DFT results

crystal	symmetry	case	functional	remark	net spin moment [μ_B/atom]
MnIr2	Cmmm, no. 65	+2.4% axial strain in the [010] direction	r²SCAN	-	0.93
MnFeInGa	Pmmm, no. 47	(010) biaxial strain, ε = -2%	GGA-PBEsol	-	1.16
CoPdNi2N	P4/mmm, no. 123	-	HSE	not the ground state	0.19
GdRbS2	R-3m	-	GGA-PBEsol	-	1.75
CoGa2Se4	I-42m, no. 121	-	rev-vdW-DF2+U+SOC	-	0.00
Eu2HfZrP4	P2/m	-	HSE	not the ground state	1.74
CeNiGe3	Fmm2, no. 42	-	AM05	-	0.13
CoCuPt8	Cmmm, no. 65	-	PBEsol+SOC	-	0.29